Calculations on NaCd2InBr6 (No. 146) with HSE06 yield a Voigt–Reuss–Hill shear modulus of 6.70 GPa, a Young's modulus (Voigt–Reuss–Hill average) of 18.48 GPa, an elastic constant C11 of 36.57 GPa, an elastic constant C12 of 24.72 GPa, an elastic constant C13 of 19.03 GPa and an elastic constant C33 of 32.82 GPa.

With PBEsol, we obtain for K2RbBiF6 (No. 146) a Voigt–Reuss–Hill shear modulus of 9.89 GPa, a Young's modulus (Voigt–Reuss–Hill average) of 26.34 GPa, an elastic constant C11 of 48.03 GPa, an elastic constant C12 of 27.69 GPa, an elastic constant C13 of 18.63 GPa and an elastic constant C33 of 26.00 GPa.

Calculations on AgMnInTe3 (No. 1) with PBEsol yield a Voigt–Reuss–Hill shear modulus of 12.53 GPa, a Young's modulus (Voigt–Reuss–Hill average) of 34.28 GPa, a maximum local spin moment of 4.130 μ_B, a Poisson's ratio (Voigt–Reuss–Hill average) of 0.368, a longitudinal wave velocity of the polycrystalline aggregate of 3.217 km/s and a transverse elastic wave velocity in the polycrystal of 1.471 km/s.

Calculations on Nb4N2SnS (No. 187) with PET-OMat-S (machine-learned potential) yield a Voigt–Reuss–Hill shear modulus of 60.51 GPa, a Young's modulus (Voigt–Reuss–Hill average) of 159.6 GPa, an elastic constant C11 of 196.0 GPa, an elastic constant C12 of 79.51 GPa, an elastic constant C13 of 146.8 GPa and an elastic constant C33 of 269.9 GPa.

Calculations on SnPbTi2O6 (No. 107) with PET-OMAD-S (machine-learned potential) yield a Voigt–Reuss–Hill shear modulus of 38.94 GPa, a Young's modulus (Voigt–Reuss–Hill average) of 98.53 GPa, a highest Γ-point phonon frequency of the simulation cell of 810.0 cm^-1, a ΔH_mix relative to PbTiO3 (P4mm) and SnTiO3 (P4mm) of -1.921 meV atom⁻¹, a Poisson's ratio (Voigt–Reuss–Hill average) of 0.265 and a longitudinal wave velocity of the polycrystalline aggregate of 4.269 km/s.

Calculations on Ag2HgO4 (No. 88) with PBEsol yield a Voigt–Reuss–Hill shear modulus of 32.16 GPa, a Young's modulus (Voigt–Reuss–Hill average) of 87.83 GPa, an elastic constant C11 of 156.7 GPa, an elastic constant C12 of 92.26 GPa and an elastic constant C13 of 82.56 GPa.

With PET-OMat-S+D3(BJ) (machine-learned potential), we obtain for Be2HgZnSe4 (No. 156) a Voigt–Reuss–Hill shear modulus of 24.09 GPa, a Young's modulus (Voigt–Reuss–Hill average) of 64.10 GPa, an elastic constant C11 of 93.24 GPa, an elastic constant C12 of 41.02 GPa, an elastic constant C13 of 39.47 GPa and an elastic constant C33 of 153.5 GPa.

With SevenNet-0 (machine-learned potential), we obtain for CuHg2GaSe4 (I-4) a Voigt–Reuss–Hill shear modulus of 13.86 GPa, a Young's modulus (Voigt–Reuss–Hill average) of 38.02 GPa, an elastic constant C11 of 61.87 GPa, an elastic constant C12 of 44.30 GPa, an elastic constant C13 of 43.36 GPa and an elastic constant C33 of 58.90 GPa.